DFT results

Within DD-r2SCAN, Hf substituting for Y next to a native O interstitial in bixbyite yttrium oxide (lowest-energy structure taken separately for each charge) (remark: not checked against measurements) is found to have a (+/−) CTL above the VBM of 2.47 eV, a d(ET − EV)/dp, +1/-1 level of 1 meV/GPa and a shift per unit pressure of the (+1/-1) trap depth measured from the conduction band edge, EC − ET of 29 meV/GPa. A Cu interstitial defect in orthorhombic antimony selenide was studied in r2SCAN+rVV10 with HSE06 band edges (remark: a lower state may be missing; less sure for a partly filled d or f shell; a charge may not be stable), where its (3+/+) CTL above the VBM equals 0.08 eV and its (3+/+) CTL below the CBM equals 1.33 eV.